Formula	Space group	Method	Heat of formation [eV atom⁻¹]
rhombohedral MgFe2PdO6	R3, No. 146	r2SCAN+U	-1.62
rhombohedral RbZn3(CO3)4	R32, No. 155	DFT-r2SCAN	-1.49
orthorhombic NaSrMg2F7	Imma, No. 74	DFT-r2SCAN	-3.78
triclinic PdSCl2	P-1, No. 2	r2SCAN+rVV10	-0.53
rhombohedral NaDyTe2	R-3m, No. 166	r2SCAN+rVV10	-1.57
tetragonal TaMo2	I4/mmm, No. 139	DFT-r2SCAN	-0.18
orthorhombic Cs3InCl4	Cmcm, No. 63	r2SCAN+rVV10	-2.00
orthorhombic MgFeAlO4	Imma, No. 74	r2SCAN+U	-2.69